DFT results

We ran r²SCAN on Ba3GaO (space group Pm-3m) and found that its calculated band-gap energy is 0.00 eV.